Simulation summary

| Crystal | Symmetry | Case | Method | Calculated Eg [eV] |
|---|---|---|---|---|
| Mg3SiS2F6 | P-3m1 | - | HSE06+D3 | 4.93 |
| Na4Y2ScInS8 | C2/m | - | WC | 1.10 |
| Y5CoHg4 | P4/mmm | at 1 GPa | HSE06 | 0.00 |
| CdHg4S3Te2 | Imm2 | - | mBEEF | 0.00 |